[r2SCAN ΔSCF on r2SCAN+rVV10 geometries] hydroxylated wurtzite ZnO(10-10), with 3.0 terminal OH, 3.0 bridging OH and 3.0 H2O per nm², Zn atom (in C2H5Zn; bonded to C, and to 2 O of the surface) of the adsorbed product of the step O-H* + ZnEt2 → O-ZnEt* + C2H6, coverage 0.75 per nm² (remark: not checked against measurements; the product may have lower forms): core-level Zn 2p3/2 binding-energy shift (relative to Zn bonded to 2 C in gaseous ZnEt2) = -1.73 eV, initial-state part of the Zn 2p3/2 shift (relative to Zn bonded to 2 C in gaseous ZnEt2) = -0.67 eV, final-state (screening) part of the Zn 2p3/2 shift (relative to Zn bonded to 2 C in gaseous ZnEt2) = -1.06 eV